Q: What does DD-RSH-CAM give for Ti on the Sb site in BiSbTe₃ (P2/m, #10) (ordered phase of the alloy)?
A: The nearest-neighbour Ti–Te distance, charge state 0 is 2.88 Å, the displacement of Ti from the lattice site in charge state 0 is 0.20 Å, the nearest-neighbour Ti–Te distance, charge state -1 is 2.95 Å and the displacement of Ti from the lattice site in charge state -1 is 0.12 Å.